When ordered Ti4Al1.5Ga1.5 (C2/m) is calculated with SevenNet-0 (machine-learned potential), the bulk elastic modulus is 117 GPa.

When a neutral Bi vacancy (site 2 of 3) in Cu2Bi5O12 (C2/m) (38-atom cell) is calculated with r²SCAN (remark: doubtful), the density of electronic states g(E) within roughly 0.4 eV on either side of the Fermi level is 0.221 states/eV per atom, the net magnetic moment of the simulation cell (spin only) is 6.993 μ_B and the highest spin moment of any atom is 0.966 μ_B.

We ran BLYP on a neutral Zr-on-Ir antisite in Zr3IrN (Cmcm) (30-atom cell) and found that its density of electronic states g(E) within roughly 0.4 eV on either side of the Fermi level is 0.673 states/eV per atom.

We ran N12 on Ga substituting for Zn in La3Pt4Zn4 (C2/m) (1 in 12) and found that its density of electronic states g(E) within roughly 0.4 eV on either side of the Fermi level is 0.541 states/eV per atom.

When Ag5Au3 (Pmm2) is calculated with mBEEF, the density of electronic states g(E) within roughly 0.4 eV on either side of the Fermi level is 0.277 states/eV per atom.

When a sheet of Ga4TeSeS2 (Pm) (2 layers) is calculated with mTASK (remark: doubtful), the IP is 5.10 eV.

When a neutral missing S atom in ScPd5S (P4/mmm) (28-atom cell, chemical potentials of the pure elements) is calculated with MS-B86bl (remark: doubtful: it includes the strain energy of another functional's geometry), the defect formation energy is 1.09 eV.

We ran r²SCAN on Ti substituting for Ta in TaNbMnB4 (Imm2) (1 in 5) and found that its density of electronic states g(E) within roughly 0.4 eV on either side of the Fermi level is 0.237 states/eV per atom, its spin polarisation in the vicinity of the Fermi level is -4.58 %, its net magnetic moment of the simulation cell (spin only) is 12.82 μ_B and its highest spin moment of any atom is 2.767 μ_B.

We ran HSE on a (100) slab of SrScAs (P4/nmm) (19.1 Å thick film) and found that its work function is 3.12 eV.

We ran AM05 on a (101)-oriented slab of Fe4CoSi (~11 Å thick, indexed on the ordered crystal's axes, outermost Fe replaced by Ni) and found that its density of electronic states g(E) within roughly 0.2 eV on either side of the Fermi level is 0.914 states/eV per atom, its spin polarisation in the vicinity of the Fermi level is -39.21 % and its highest spin moment of any atom is 2.634 μ_B.

We ran GGA-PBEsol on the (0001) surface of Ni3S2 (R32) (4.7 Å film) and found that its work function is 5.37 eV.

When Bi substituting for S in 2H-NbS2 (P63/mmc) (1 in 16) is calculated with r²SCAN+rVV10, the a-axis length is 3.321 Å, the c-axis length is 12.29 Å, the average distance from the dopant site to its 3 nearest neighbors is 3.009 Å and the change in cell volume per atom is 0.978 %.

We ran HISS+SOC on a neutral Te-on-Se antisite (site 4 of 7) in W3MoSe7Te (Pm) (cell size N_atoms = 24) and found that its theoretical widest DOS gap near the Fermi level E_F is 1.269 eV and its theoretical HOMO-LUMO gap is 1.269 eV.

When Sr5MgIn4 (P4/mmm) is calculated with GGA-PBEsol, the density of electronic states g(E) within roughly 0.2 eV on either side of the Fermi level is 0.578 states/eV per atom, the Voigt–Reuss–Hill shear modulus is 15.85 GPa, the Young's modulus E in the Hill approximation is 40.23 GPa, the elastic constant C11 is 36.32 GPa, the elastic constant C12 is 25.05 GPa and the elastic constant C13 is 25.11 GPa.

We ran TASK on UAu2Sn (R-3m) and found that its density of electronic states g(E) within roughly 0.4 eV on either side of the Fermi level is 0.796 states/eV per atom and its highest spin moment of any atom is 2.586 μ_B.

We ran r²SCAN+SOC on a S dopant on a P site (8-fold site) in La2Cu2P3 (P-1) (1 out of 12) and found that its density of electronic states g(E) within roughly 0.4 eV on either side of the Fermi level is 0.278 states/eV per atom.

When a neutral Sb-on-In antisite in InSbTe2 (P4/mmm) (32-atom cell, chemical potentials of the pure elements) is calculated with optB88-vdW (remark: doubtful: it includes the strain energy of another functional's geometry), the defect formation energy is 0.73 eV.

We ran DFT-LDA on the (010) surface of ZrSb (Cmcm) (15.6 Å film) and found that its density of electronic states g(E) within roughly 0.2 eV on either side of the Fermi level is 0.768 states/eV per atom.

When a neutral missing Ru atom in RuCuZn2 (C2/m) (36-atom cell, chemical potentials of the pure elements) is calculated with HSE (remark: doubtful: it includes the strain energy of another functional's geometry), the defect formation energy is 0.93 eV.

When a Re dopant on an Al site in V3Al (Pm-3n) (12.5% Re doping) is calculated with HSE, the density of electronic states g(E) within roughly 0.4 eV on either side of the Fermi level is 0.981 states/eV per atom.

When Pb6Se2SBr6 (C2/m) is calculated with rev-vdW-DF2 (remark: doubtful: it relaxed to a cell whose proportions differ from the given one's by over 8%), the heat of formation is -0.91 eV/atom.

We ran r²SCAN on hexagonal ZrO and found that its a-axis length is 5.284 Å and its c-axis length is 3.193 Å.

When a neutral Rh vacancy in ScRh2NiB (P4/mmm) (30-atom cell) is calculated with GGA-PBEsol, the density of electronic states g(E) within roughly 0.4 eV on either side of the Fermi level is 0.262 states/eV per atom.

When Hf2TaNb3W2Si4 (Pm) is calculated with r²SCAN, the density of electronic states g(E) within roughly 0.4 eV on either side of the Fermi level is 0.600 states/eV per atom, the Voigt–Reuss–Hill shear modulus is 112.0 GPa, the Young's modulus E in the Hill approximation is 284.8 GPa, the energy of mixing ΔE_mix (reference states: HfTa2WSi2 and HfNb2WSi2, both in space group Fmm2) is -0.438 meV atom⁻¹, the Poisson's ratio (Hill) is 0.271 and the longitudinal acoustic velocity (polycrystalline average) is 5.681 km/s.

We ran rVV10 on a sheet of AgBSe2 (P-1) (2 layers) and found that its IP is 5.56 eV.

When Ca2Pd3Sb2 (C2/m) is calculated with optB88-vdW, the density of electronic states g(E) within roughly 0.2 eV on either side of the Fermi level is 0.421 states/eV per atom.

We ran PET-OMat-S (machine-learned potential) on a neutral native P interstitial in Ga8P3As2Sb3 (P3m1) (48-atom cell, chemical potentials of the pure elements) and found that its defect formation energy is 1.78 eV.

We ran HSE on a neutral missing Rh atom in NbRhPtPd (I-4m2) (32-atom cell, chemical potentials of the pure elements) (remark: doubtful: it includes the strain energy of another functional's geometry) and found that its defect formation energy is 2.37 eV.

We ran r²SCAN+SOC on a Ca dopant on a K site in ordered K0.2Na0.8I (Immm) (1 out of 5) (remark: doubtful: it includes the strain energy of another functional's geometry) and found that its substitution energy E_sub is 1.66 eV.

We ran BEEF-vdW on a (100) slab of SrZn3 (C2/m) (10.6 Å thick film) (remark: doubtful: it includes the strain energy of another functional's geometry) and found that its surface energy γ is 0.70 J m-2.

When a neutral missing Se atom (next to 2 Cd and 2 Zn) in Mg2CdZn2Se5 (I-4m2) (cell size N_atoms = 30) is calculated with r²SCAN, the average outward displacement of the defect's nearest neighbors is -0.284 Å and the maximum atomic displacement in the host lattice is 0.763 Å.

We ran HISS on a (10-10) slab of Sc3Ir2Co (P-3m1) (7.7 Å thick film) (remark: doubtful: it includes the strain energy of another functional's geometry) and found that its surface energy γ is 2.25 J m-2.